DFT results

When trigonal CV₂ in P3̄m1 (+2.4% strain along the [112̄0] axis, no transverse cell relaxation) is calculated with GGA-PBEsol, the DOS within ~0.2 eV of EF is 0.564 states/eV per atom, the Fermi velocity averaged over the Fermi surface is 2.114 10⁵ m/s, the energy relative to the unstrained structure is 8.498 meV per atom and the uniaxial stress (tension positive) is 10.40 GPa.